crystal, case, method, remark, initial-state C 1s binding-energy shift from the perfect crystal (one atom 1.0 Å from the defect's centre) [eV], initial-state C 1s binding-energy shift from the perfect crystal (one atom 1.7 Å from the defect's centre) [eV], initial-state C 1s binding-energy shift from the perfect crystal (mean over 2 atoms 2.3 Å from the defect's centre) [eV], initial-state C 1s binding-energy shift from the perfect crystal (one atom 2.6 Å from the defect's centre) [eV], initial-state C 1s binding-energy shift from the perfect crystal (mean over 2 atoms 3.1 Å from the defect's centre) [eV], initial-state C 1s binding-energy shift from the perfect crystal (mean over 2 atoms 3.3 Å from the defect's centre) [eV]
4H-SiC, "defect pair of a C self-interstitial and Ga replacing Si, 4H polytype, charge +1, on the Si site with 4 C at 1.89 to 1.90 Å and the C site with 4 Si at 1.89 Å", r2SCAN, such values missed their lab check, 2.44, 1.93, 0.14, 0.25, 0.45, 0.64